TaTiMg (space group No. 129) by DFT (r2SCAN) -> near-Fermi-level density of states (DOS, window half-width ≈ 0.4 eV) 0.895 states/eV per atom
ReMo2TaSe8 (space group No. 25) by PBEsol+SOC -> near-Fermi-level density of states (DOS, window half-width ≈ 0.4 eV) 0.422 states/eV per atom
Ti4As3 (space group I-43d) by DFT (PBEsol) -> near-Fermi-level density of states (DOS, window half-width ≈ 0.4 eV) 0.792 states/eV per atom
W2Ta2S7Te (space group No. 156), vanadium substituting for W (next to 3 S and 3 Te), 1 in 8 by rVV10 -> near-Fermi-level density of states (DOS, window half-width ≈ 0.4 eV) 0.479 states/eV per atom
Ga3PdSc2 (space group No. 194), neutral interstitial H, 36-atom cell by DFT (r2SCAN) -> near-Fermi-level density of states (DOS, window half-width ≈ 0.4 eV) 0.683 states/eV per atom
Al4Ni2MoNb (space group No. 115) by OFR2 -> near-Fermi-level density of states (DOS, window half-width ≈ 0.4 eV) 0.851 states/eV per atom
Cu3Mg2P (space group No. 194), C substituting for P, 1 in 6 by hybrid DFT (HSE06) -> near-Fermi-level density of states (DOS, window half-width ≈ 0.4 eV) 0.156 states/eV per atom
Ag5La (space group No. 216) by DFT (r2SCAN) -> near-Fermi-level density of states (DOS, window half-width ≈ 0.4 eV) 0.489 states/eV per atom
kotulskite (palladium monotelluride) (space group No. 194), P substituting for Te, 1 in 16 by WC -> near-Fermi-level density of states (DOS, window half-width ≈ 0.4 eV) 0.507 states/eV per atom
Ta3Mo5 (space group P4/mmm), V substituting for Mo (next to 2 Mo and 6 Ta), 1 in 20 by DFT (r2SCAN) -> near-Fermi-level density of states (DOS, window half-width ≈ 0.4 eV) 0.597 states/eV per atom
Ti4Ni4Ge3Si (space group Pm), Zn substituting for Ni (site 1 of 4), 1 in 8 by DFT (PBEsol) -> near-Fermi-level density of states (DOS, window half-width ≈ 0.4 eV) 0.582 states/eV per atom
In6P2As3Sb (space group No. 10), neutral As vacancy (site 1 of 2), 24-atom cell by TPSS -> near-Fermi-level density of states (DOS, window half-width ≈ 0.4 eV) 0.394 states/eV per atom
InPt7 (space group No. 225) by vdW-DF-cx -> near-Fermi-level density of states (DOS, window half-width ≈ 0.4 eV) 1.038 states/eV per atom
MgY3O (space group R-3m), Cd substituting for Mg, 1 in 7 by hybrid DFT (HSE06) -> near-Fermi-level density of states (DOS, window half-width ≈ 0.4 eV) 0.437 states/eV per atom
Nb4CoAg2 (space group Cmmm) by r²SCAN+rVV10 -> near-Fermi-level density of states (DOS, window half-width ≈ 0.4 eV) 0.958 states/eV per atom, ΔH_mix relative to Nb4Co3 (P6/mmm) and Nb4Ag3 (P6/mmm) 74.23 meV/atom
PtY2 (001) (space group No. 62), 8.7 Å film by DFT (r2SCAN) -> near-Fermi-level density of states (DOS, window half-width ≈ 0.4 eV) 0.929 states/eV per atom
Al5Zn2Ta (space group No. 12) by DFT-LDA -> near-Fermi-level density of states (DOS, window half-width ≈ 0.4 eV) 0.369 states/eV per atom
CoRu5Mo (space group No. 156), Cu substituting for Ru (site 4 of 10), 3.33% Cu by N12 (remark: doubtful: the cells may be in different spin or electronic states, so their differences needn't come from the stated change) -> near-Fermi-level density of states (DOS, window half-width ≈ 0.4 eV) 1.048 states/eV per atom, spin polarisation in the vicinity of the Fermi level -0.28 %, total magnetization of the cell 2.458 μ_B, maximum local spin moment 0.974 μ_B
GaZn7Ca2 (space group No. 115) by hybrid DFT (HSE06) -> near-Fermi-level density of states (DOS, window half-width ≈ 0.4 eV) 0.384 states/eV per atom
W2MgO6 (space group No. 31) by optB88-vdW -> near-Fermi-level density of states (DOS, window half-width ≈ 0.4 eV) 0.341 states/eV per atom
Ta3Zr5C4 (space group No. 8) by DFT (PBEsol) -> near-Fermi-level density of states (DOS, window half-width ≈ 0.4 eV) 0.557 states/eV per atom, Hill-averaged shear modulus G_H 64.33 GPa, aggregate Young's modulus Y (VRH) 171.0 GPa, highest zone-center phonon frequency of the computed cell 668.2 1/cm, Poisson's ratio from the Hill-averaged bulk and shear moduli 0.329, longitudinal sound velocity v_l (polycrystalline) 5.196 km s⁻¹
InAuCa (space group No. 62), Pb substituting for In, 12.5% Pb by r²SCAN+rVV10 -> near-Fermi-level density of states (DOS, window half-width ≈ 0.4 eV) 0.431 states/eV per atom
Mo6PtGa (space group Pm-3) by optB88-vdW (remark: doubtful: the average over energy may be far from the value at the Fermi level itself, and can even change the other way) -> near-Fermi-level density of states (DOS, window half-width ≈ 0.4 eV) 0.715 states/eV per atom
ZnCo3Y2Ge4 (space group No. 21), Lu substituting for Y, 1 in 6 by AM05 -> near-Fermi-level density of states (DOS, window half-width ≈ 0.4 eV) 0.740 states/eV per atom, spin polarisation in the vicinity of the Fermi level -13.63 %, maximum local spin moment 0.664 μ_B
AlGaCa2 (space group No. 63), neutral interstitial H, 32-atom cell by DFT (r2SCAN) -> near-Fermi-level density of states (DOS, window half-width ≈ 0.4 eV) 0.524 states/eV per atom
Al8MoW2 (space group No. 12), Hg substituting for Al (next to 7 Al and 5 W), 1 in 24 by DFT (r2SCAN) (remark: doubtful: the average over energy may be far from the value at the Fermi level itself, and can even change the other way) -> near-Fermi-level density of states (DOS, window half-width ≈ 0.4 eV) 0.196 states/eV per atom
Ga3AgAu4Sr2 (space group No. 21), neutral Ag antisite on the Au site (site 1 of 3), 30-atom cell by DFT (PBEsol) -> near-Fermi-level density of states (DOS, window half-width ≈ 0.4 eV) 0.428 states/eV per atom
Ni4YCaSi4 (space group No. 65) by hybrid DFT (HSE06) -> near-Fermi-level density of states (DOS, window half-width ≈ 0.4 eV) 0.422 states/eV per atom
Ta2W2MoRu5 (space group P2/m), Co substituting for Ru (next to 2 Mo, 5 Ru, 2 Ta and 4 W), 1 in 15 by hybrid DFT (HSE06) -> near-Fermi-level density of states (DOS, window half-width ≈ 0.4 eV) 0.353 states/eV per atom
PdTiGe (space group No. 187), neutral Ti antisite on the Pd site, 36-atom cell by WC -> near-Fermi-level density of states (DOS, window half-width ≈ 0.4 eV) 0.705 states/eV per atom
CoAu2In2 (space group P3m1), Cu substituting for Au (11-fold site), 1 in 12 by hybrid DFT (HSE06) -> near-Fermi-level density of states (DOS, window half-width ≈ 0.4 eV) 0.239 states/eV per atom, spin polarisation in the vicinity of the Fermi level -17.01 %, total magnetization of the cell 11.73 μ_B, maximum local spin moment 2.047 μ_B
AgNiCa2C (space group No. 123), neutral Ag vacancy, 30-atom cell by HISS -> near-Fermi-level density of states (DOS, window half-width ≈ 0.4 eV) 0.289 states/eV per atom